Simulation summary

## Langmuir–Hinshelwood step TiF<sub>4</sub>* + H* → TiF<sub>3</sub>* + HF* on H-precovered (17.1 H per nm²), Al-terminated Al<sub>3</sub>Ti(110), slab cell with a surface area of 1.4 nm²
r2SCAN+rVV10//rev-vdW-DF2 results
remark: the same calculation in rev-vdW-DF2 missed its lab check on clean surfaces' barriers; the layer rearranges into a higher form than its reference, and a lower one may exist; the search may have missed a lower arrangement of the layer; the barrier may be too low, as DFT didn't follow the whole path; a lower path may have been missed; a lower minimum lies just before the saddle; only an estimate, as no saddle converged
transition-state energy relative to the separately adsorbed reactants: 1.58 eV

## w-AlN, Ge–Y complex (Ge<sub>Al</sub>–Y<sub>Al</sub>), charge 0, spin 1/2, about C1 symmetry, nucleus: Al with 4 N at 1.87 to 1.90 Å, 3.17 Å from the atom with the most spin
HSE06 results
remark: this charge is never the stable one
²⁷Al nuclear quadrupole coupling constant (NQCC): -1.95 MHz
quadrupolar asymmetry parameter η<sub>Q</sub>: 0.79
local spin population from Voronoi analysis: 0.011 electrons
local s-channel spin population (PAW-sphere projection): 0.002 electrons
l = 1 component of the spin population in the atom's PAW sphere: 0.003 electrons
N<sub>d</sub>↑ − N<sub>d</sub>↓ in the atom's PAW sphere: 0.002 electrons

## amorphous Ga2O3, O atom (bonded to 3 Ga; 2.98 Å from the defect) at interstitial H (charge -1; as a hydroxyl; nearest metals Ga at 2.4 Å, Ga at 2.6 Å, Ga at 2.8 Å, Ga at 2.8 Å and Ga at 2.9 Å)
LAK on r2SCAN geometries results
remark: such values missed their lab check; a learned potential made the glass; metals trap two of the electrons
NQCC C_Q for ¹⁷O: 6.03 MHz

## β-Si<sub>3</sub>N<sub>4</sub>(0001) covered with NH<sub>2</sub> (6.0 nm⁻²) and NH (6.0 nm⁻²), band of the Hf-N stretch of N bonded to two C and Hf (mixed with the rock of CH3 bonded to N; one mode per cell) at the reacting site after the step N-H* + Hf(NMe2)4 → N-Hf(NMe2)3* + HNMe2, 1.5 nm² per periodic cell
rev-vdW-DF2 results
remark: the product may have lower forms
average interatomic distance in the bonds that stretch: 2.067 Å